First-principles data

Crystal & Case & Method & Remark & Minimum Pb–P interatomic distance in charge state +1 [angstrom] & off-centre displacement of the Pb atom at charge +1 [angstrom] & Minimum Pb–P interatomic distance in charge state 0 [angstrom] & off-centre displacement of the Pb atom at charge 0 [angstrom] & Minimum Pb–P interatomic distance in charge state -1 [angstrom] & off-centre displacement of the Pb atom at charge -1 [angstrom] \\
\hline
GaP & Pb_{Ga} & r2SCAN meta-GGA & this charge state isn't settled & 2.54 & 0.06 & 2.61 & 0.05 & 2.66 & 0.56 \\